MoTi2Si6 (C222) was studied in r²SCAN, where its calculated density equals 4.85 g/cm^3, its ΔE vs. competing phases equals 12 meV per atom, its cohesive energy per atom equals 5.29 eV atom⁻¹ and its electronic density of states at the Fermi level N(EF) equals 0.26 per eV per atom.
Within r²SCAN+rVV10, Bi2Sc3Se (Fddd) is found to have a calculated density of 7.15 g/cm^3, a ΔE vs. competing phases of 44 meV per atom, a cohesive energy per atom of 4.56 eV atom⁻¹ and an electronic density of states at the Fermi level N(EF) of 0.43 per eV per atom.
HfCaSb2 (R-3m) was studied in r²SCAN+rVV10, where its calculated density equals 6.95 g/cm^3, its ΔE vs. competing phases equals -40 meV per atom, its cohesive energy per atom equals 4.53 eV atom⁻¹ and its electronic density of states at the Fermi level N(EF) equals 0.18 per eV per atom.
Be15Ge17P32 (P-4) (non-spin-polarized) was studied in HSE06, where its calculated density equals 3.50 g/cm^3.
Ag4TeSe5 (P-1) was studied in r²SCAN+rVV10, where its calculated density equals 6.98 g/cm^3, its ΔE vs. competing phases equals 56 meV per atom and its cohesive energy per atom equals 2.89 eV atom⁻¹.
Within r²SCAN, CuYBaS3 (Cmcm) is found to have a calculated density of 4.61 g/cm^3, a ΔE vs. competing phases of -59 meV per atom and a cohesive energy per atom of 5.14 eV atom⁻¹.
TiAgLiF6 (P-31c) was studied in r²SCAN, where its calculated density equals 3.88 g/cm^3, its ΔE vs. competing phases equals 9 meV per atom and its cohesive energy per atom equals 4.65 eV atom⁻¹.
SnSr3Cl8 (I4/mmm) was studied in r²SCAN, where its calculated density equals 3.26 g/cm^3, its ΔE vs. competing phases equals 17 meV per atom and its cohesive energy per atom equals 3.97 eV atom⁻¹.
SnGaY2 (P21/m) was studied in r²SCAN+rVV10, where its calculated density equals 5.98 g/cm^3, its ΔE vs. competing phases equals 7 meV per atom, its cohesive energy per atom equals 4.65 eV atom⁻¹ and its electronic density of states at the Fermi level N(EF) equals 0.64 per eV per atom.
Within r²SCAN, Nb8Ca2O11 (I4/mmm) is found to have a calculated density of 6.10 g/cm^3, a ΔE vs. competing phases of 126 meV per atom, a cohesive energy per atom of 6.60 eV atom⁻¹ and an electronic density of states at the Fermi level N(EF) of 0.36 per eV per atom.
CaCoGe2O6 (C2/c) was studied in r²SCAN+U, where its calculated density equals 4.72 g/cm^3 and its ΔE vs. competing phases equals -1 meV per atom.
praseodymium orthotantalate (P21/c) was studied in r²SCAN+rVV10, where its calculated density equals 8.02 g/cm^3 and its ΔE vs. competing phases equals 13 meV per atom.
Within r²SCAN+D4, Au2Se3O10 (Cmc21) is found to have a calculated density of 5.95 g/cm^3 and a ΔE vs. competing phases of 7 meV per atom.
CrNi8Zn7O16 (C2/m) was studied in HSE06, where its calculated density equals 6.75 g/cm^3 and its ΔE vs. competing phases equals 113 meV per atom.
Within r²SCAN+rVV10, Al2SbP (I-42d) is found to have a calculated density of 3.52 g/cm^3, a ΔE vs. competing phases of 36 meV per atom and a cohesive energy per atom of 3.90 eV atom⁻¹.
Within r²SCAN, NiZr63 (Im-3m) (non-spin-polarized) is found to have a calculated density of 6.56 g/cm^3, a cohesive energy per atom of 5.58 eV atom⁻¹ and an electronic density of states at the Fermi level N(EF) of 1.45 per eV per atom.